* BaTiO3 (barium titanate) [C2221], P(O) defect (site 3 of 5), 1 out of 18: DFT-PBEsol calculated widest gap near the Fermi level 0.405 eV, calculated gap between filled and empty levels 0.000 eV; vs lab value: BaTiO3 (P4mm): band gap 3.3 eV (n-type)
* La2YNi2B2N3 [I4/mmm], S(N) defect (next to 1 B), 1 out of 15: DFT-r2SCAN density of states within about 0.4 eV of the Fermi level 0.389 states/eV per atom